{"formula": "Nb3SBr3Cl4", "sg": "P3m1", "xc": "r²SCAN+SOC", "r2SCAN band gap with spin-orbit coupling [eV]": 0.96}
{"formula": "RbTlAu2S2", "sg": "Amm2", "xc": "r²SCAN+SOC", "r2SCAN band gap with spin-orbit coupling [eV]": 1.22}